Task: estimate the r²SCAN result for Ba₂AlNpS₆ [Fm3̄m].
Answer: field gradient Vzz (Ba) 0.00 ×10²¹ V/m², field gradient Vzz (Al) 0.00 ×10²¹ V/m², field gradient Vzz (Np) 0.00 ×10²¹ V/m², field gradient Vzz (S) 3.12 ×10²¹ V/m², field gradient's asymmetry (S) 0.00 and quadrupole coupling size (S) 5.24 MHz

Q: What does r²SCAN give for Lu₃TaO₇ [Cmcm]?
A: The field gradient Vzz (Ta) is -19.4 ×10²¹ V/m², the field gradient's asymmetry (Ta) is 0.38, the quadrupole coupling size (Ta) is 1485 MHz and the highest NQR line (Ta) is 314 MHz.

Q: What does r²SCAN give for NbAl₂ [Cmcm]?
A: The field gradient Vzz (Nb) is -8.26 ×10²¹ V/m², the field gradient's asymmetry (Nb) is 0.73, the quadrupole coupling size (Nb) is 63.9 MHz and the highest NQR line (Nb) is 10.2 MHz.

Task: estimate the r²SCAN+rVV10 result for Cs4AuH2Cl [P2/m].
Answer: field gradient Vzz (Cl) 0.55 ×10²¹ V/m², field gradient's asymmetry (Cl) 0.02, quadrupole coupling size (Cl) 1.09 MHz and highest NQR line (Cl) 0.545 MHz

Q: What does r²SCAN give for LaZn [Pmma]?
A: The field gradient Vzz (La) is 2.12 ×10²¹ V/m², the field gradient's asymmetry (La) is 0.86, the quadrupole coupling size (La) is 10.6 MHz, the highest NQR line (La) is 2.09 MHz, the field gradient Vzz (Zn) is 0.51 ×10²¹ V/m² and the field gradient's asymmetry (Zn) is 0.75.

Q: What does r²SCAN give for Co₄InS₈ [F4̄3m]?
A: The field gradient Vzz (Co) is -1.12 ×10²¹ V/m², the field gradient's asymmetry (Co) is 0.00, the quadrupole coupling size (Co) is 11.3 MHz, the highest NQR line (Co) is 2.43 MHz and the field gradient Vzz (In) is 0.00 ×10²¹ V/m².

Q: What does r²SCAN+U+rVV10 give for CeVI6 [P-31m]?
A: The field gradient Vzz (V) is 0.84 ×10²¹ V/m², the field gradient's asymmetry (V) is 0.00, the quadrupole coupling size (V) is 1.06 MHz, the highest NQR line (V) is 0.227 MHz, the field gradient Vzz (I) is -20.2 ×10²¹ V/m² and the field gradient's asymmetry (I) is 0.74.

Q: What does r²SCAN+U+rVV10 give for CrSiF₆·4H₂O [P2₁/c]?
A: The field gradient Vzz (Cr) is -3.69 ×10²¹ V/m², the field gradient's asymmetry (Cr) is 0.22, the quadrupole coupling size (Cr) is 13.4 MHz, the highest NQR line (Cr) is 6.74 MHz, the field gradient Vzz (Si) is -1.39 ×10²¹ V/m² and the field gradient's asymmetry (Si) is 0.48.

Task: estimate the r²SCAN result for Ca₃Ag₂Ge₃ [Cmcm].
Answer: field gradient Vzz (Ag) 8.11 ×10²¹ V/m² and field gradient's asymmetry (Ag) 0.61

Task: estimate the r²SCAN result for Hf₃Pd₂Al₄ [C2/m].
Answer: field gradient Vzz (Pd) 3.05 ×10²¹ V/m², field gradient's asymmetry (Pd) 0.56, quadrupole coupling size (Pd) 48.7 MHz and highest NQR line (Pd) 13.9 MHz

Task: estimate the r²SCAN result for Y₃Cu₂Ga₃ [Cmcm].
Answer: field gradient Vzz (Cu) 3.24 ×10²¹ V/m², field gradient's asymmetry (Cu) 0.16, quadrupole coupling size (Cu) 17.2 MHz and highest NQR line (Cu) 8.66 MHz

Task: estimate the r²SCAN+U result for Cs₂Cr(NO₃)₅ [P3₂21].
Answer: field gradient Vzz (Cr) 3.15 ×10²¹ V/m², field gradient's asymmetry (Cr) 0.27, quadrupole coupling size (Cr) 11.4 MHz and highest NQR line (Cr) 5.78 MHz

Q: What does r²SCAN give for Zr₃CoNiPtAl₃ [P6̄]?
A: The field gradient Vzz (Al) is 0.92 ×10²¹ V/m², the field gradient's asymmetry (Al) is 0.43, the quadrupole coupling size (Al) is 3.26 MHz and the highest NQR line (Al) is 0.944 MHz.

Task: estimate the r²SCAN result for NaLiLa2Ti4O12 [P1].
Answer: field gradient Vzz (Na) -1.38 ×10²¹ V/m², field gradient's asymmetry (Na) 0.05, quadrupole coupling size (Na) 3.48 MHz, highest NQR line (Na) 1.74 MHz, field gradient Vzz (Li) -0.156 ×10²¹ V/m² and field gradient's asymmetry (Li) 0.36

Q: What does r²SCAN give for EuCo₉Si₂ [I4₁/amd]?
A: The field gradient Vzz (Eu) is 1.49 ×10²¹ V/m², the field gradient's asymmetry (Eu) is 0.00, the quadrupole coupling size (Eu) is 32.5 MHz, the highest NQR line (Eu) is 9.76 MHz, the field gradient Vzz (Si) is 2.29 ×10²¹ V/m² and the field gradient's asymmetry (Si) is 0.42.

Task: estimate the r²SCAN+U result for SmBiNi₂O₆ [R3].
Answer: field gradient Vzz (Bi) 8.09 ×10²¹ V/m², field gradient's asymmetry (Bi) 0.00, quadrupole coupling size (Bi) 82.5 MHz and highest NQR line (Bi) 13.8 MHz

Q: What does r²SCAN+U give for KPb₂NpBr₈ [P2/m]?
A: The field gradient Vzz (K) is 0.50 ×10²¹ V/m², the field gradient's asymmetry (K) is 0.65, the quadrupole coupling size (K) is 0.734 MHz, the highest NQR line (K) is 0.392 MHz, the field gradient Vzz (Pb) is -7.79 ×10²¹ V/m² and the field gradient's asymmetry (Pb) is 0.43.

Q: What does r²SCAN+rVV10 give for CsRb2I2Br [I4/mmm]?
A: The field gradient Vzz (Br) is 1.54 ×10²¹ V/m², the field gradient's asymmetry (Br) is 0.00, the quadrupole coupling size (Br) is 11.5 MHz and the highest NQR line (Br) is 5.77 MHz.

Q: What does r²SCAN give for Ca₂Pd₃Sn₄ [Cmce]?
A: The field gradient Vzz (Ca) is -1.67 ×10²¹ V/m², the field gradient's asymmetry (Ca) is 0.46, the quadrupole coupling size (Ca) is 1.65 MHz and the highest NQR line (Ca) is 0.346 MHz.

Q: What does r²SCAN give for MgSn₂O₃ [Pnma]?
A: The field gradient Vzz (Mg) is 1.94 ×10²¹ V/m², the field gradient's asymmetry (Mg) is 0.06, the quadrupole coupling size (Mg) is 9.32 MHz and the highest NQR line (Mg) is 2.79 MHz.

Q: What does r²SCAN+U give for MgMn₄Si₈O₂₂ [P1]?
A: The field gradient Vzz (Mg) is -1.49 ×10²¹ V/m², the field gradient's asymmetry (Mg) is 0.60, the quadrupole coupling size (Mg) is 7.16 MHz and the highest NQR line (Mg) is 2.02 MHz.

Q: What does r²SCAN+U give for gamma-LiFeO2 [I41/amd]?
A: The field gradient Vzz (Li) is 0.20 ×10²¹ V/m², the field gradient's asymmetry (Li) is 0.00, the quadrupole coupling size (Li) is 0.193 MHz, the highest NQR line (Li) is 0.097 MHz, the field gradient Vzz (Fe) is -1.20 ×10²¹ V/m² and the field gradient's asymmetry (Fe) is 0.02.

Task: estimate the r²SCAN+rVV10 result for Tl₂Sn₂S₃ [C2/c].
Answer: field gradient Vzz (Tl) -9.67 ×10²¹ V/m², field gradient's asymmetry (Tl) 0.81, field gradient Vzz (Sn) -18.8 ×10²¹ V/m² and field gradient's asymmetry (Sn) 0.63

Task: estimate the r²SCAN+U result for FrZnVF₆ [Imma].
Answer: field gradient Vzz (Fr) 1.32 ×10²¹ V/m², field gradient's asymmetry (Fr) 0.62, field gradient Vzz (Zn) -3.87 ×10²¹ V/m², field gradient's asymmetry (Zn) 0.15, quadrupole coupling size (Zn) 11.4 MHz and highest NQR line (Zn) 3.41 MHz